r2SCAN-L run on GeSi8C3 (Pmm2, no. 25), neutral point defect Ge_{C} (next to 1 C), supercell of 24 atoms finished: density of states within about 0.4 eV of the Fermi level = 0.073 states/eV per atom
DFT-HSE06 run on Sc2CoSi2 (P4/mbm, no. 127) finished: density of states within about 0.4 eV of the Fermi level = 0.454 states/eV per atom
r2SCAN+D3(BJ) run on Si4C3Ge (Amm2, no. 38), neutral point defect V_{Ge}, supercell of 32 atoms finished: density of states within about 0.4 eV of the Fermi level = 0.103 states/eV per atom
DFT-PBEsol run on LaY2Fe9 (R-3m, no. 166) (remark: doubtful: the average over energy may be far from the value at the Fermi level itself, and can even change the other way) finished: density of states within about 0.4 eV of the Fermi level = 1.089 states/eV per atom
DFT-PBEsol run on Sc2NiGa (P4/mmm), neutral Ni-on-Ga antisite, 32-atom cell finished: density of states within about 0.4 eV of the Fermi level = 0.661 states/eV per atom
vdW-DF2 run on MgSc5Pt4 (P4/mmm, no. 123), neutral point defect V_{Sc} (site 2 of 3), supercell of 40 atoms (remark: doubtful: a label or description may not fit the structure that was computed) finished: density of states within about 0.4 eV of the Fermi level = 0.792 states/eV per atom
TM run on Sr2Zn4GaSn3 (P-4m2, no. 115), neutral point defect B_{i}, supercell of 30 atoms finished: density of states within about 0.4 eV of the Fermi level = 0.269 states/eV per atom
r2SCAN+SOC run on MgCu8In3 (P3m1, no. 156) finished: density of states within about 0.4 eV of the Fermi level = 0.248 states/eV per atom
r2SCAN+rVV10 run on Ni6ZnAl8 (R-3, no. 148), point defect Cd_{Al} (11-fold site), 1 of 16 replaced finished: density of states within about 0.4 eV of the Fermi level = 0.329 states/eV per atom
DFT-PBEsol run on Ba2HfFeO6 (Fm-3m, no. 225), neutral point defect V_{Ba}, supercell of 30 atoms finished: density of states within about 0.4 eV of the Fermi level = 0.245 states/eV per atom, spin polarisation near the Fermi level = -91.08 %, net spin moment of the cell = 8 μB, largest spin moment on one atom = 1.984 μB
DFT (LDA) run on HfNi2As2 (P-3m1, no. 164), point defect Cu_{Ni}, 1 of 12 replaced finished: density of states within about 0.4 eV of the Fermi level = 0.593 states/eV per atom
DFT (LDA) run on Pt5P2 (C2/c, no. 15) finished: density of states within about 0.4 eV of the Fermi level = 0.436 states/eV per atom
DFT-HSE06 run on Rh5GaS8 (F222, no. 22), neutral point defect H_{i}, supercell of 28 atoms finished: density of states within about 0.4 eV of the Fermi level = 0.247 states/eV per atom
DFT-r2SCAN run on TiZnGa (P-6m2, no. 187), neutral point defect Ga_{Ti}, supercell of 36 atoms finished: density of states within about 0.4 eV of the Fermi level = 0.434 states/eV per atom
rev-vdW-DF2 run on MgPtPdAu (Pmmm, no. 47), neutral point defect Pd_{Pt}, supercell of 32 atoms finished: density of states within about 0.4 eV of the Fermi level = 0.625 states/eV per atom
HSE06+D3(BJ) run on Hf4S4SeTe3 (P3m1, no. 156), point defect O_{S} (site 2 of 4), 1 of 12 replaced finished: density of states within about 0.4 eV of the Fermi level = 0.161 states/eV per atom
DFT-HSE06 run on Ni6ZnGa8 (R-3, no. 148), neutral point defect Ga_{i}, supercell of 30 atoms finished: density of states within about 0.4 eV of the Fermi level = 0.215 states/eV per atom
DFT-HSE06 run on Ir4Ni2Pd3 (Immm, no. 71) finished: density of states within about 0.4 eV of the Fermi level = 0.929 states/eV per atom, energy of mixing from Ir4Ni5 and Ir4Pd5 in the I4/mmm structure = 29.18 meV/atom
DFT (LDA) run on Zr4Ti2NbBi (Amm2, no. 38) finished: density of states within about 0.4 eV of the Fermi level = 1.229 states/eV per atom
DFT-PBEsol run on A15 triniobium aluminide, point defect Ni_{Al}, 1 of 8 replaced finished: density of states within about 0.4 eV of the Fermi level = 1.216 states/eV per atom
DFT-r2SCAN run on CaMgIn (I4/mmm, no. 139), neutral point defect O_{i}, supercell of 30 atoms finished: density of states within about 0.4 eV of the Fermi level = 0.593 states/eV per atom
HISS run on TaW4MoN6 (P3m1) finished: density of states within about 0.4 eV of the Fermi level = 0.541 states/eV per atom
DFT-PBEsol run on Co4Al13 (Pnnm, no. 58), point defect Si_{Al} (site 8 of 15), 1 of 78 replaced finished: density of states within about 0.4 eV of the Fermi level = 0.325 states/eV per atom
DFT-HSE06 run on auricupride (AuCu3), point defect Pt_{Au}, 1 of 8 replaced finished: density of states within about 0.4 eV of the Fermi level = 0.210 states/eV per atom